DFT results

We ran r2SCAN+rVV10 on a neutral O atom on N's site in H-covered GaN(0001)-2×2 with N adatoms (1.05 nm² cell) (remark: includes a rearrangement of the surface; the polar slab has an unscreened field) and found that its mean length of the O atom's bonds to the host (in an adatom's place) is 2.09 Å.